Simulation summary

- gaseous N-methylmethanimine (MeNCH2), N atom (bonded to 2 C), isolated molecule: r2SCAN ΔSCF on r2SCAN+rVV10 geometries core-level N 1s binding energy (from the vacuum level, calibrated to one measured line) 405.16 eV, core-level N 1s binding-energy shift (relative to N bonded to 3 H in gaseous NH3) -0.36 eV, initial-state part of the N 1s shift (relative to N bonded to 3 H in gaseous NH3) 0.70 eV, final-state (screening) part of the N 1s shift (relative to N bonded to 3 H in gaseous NH3) -1.06 eV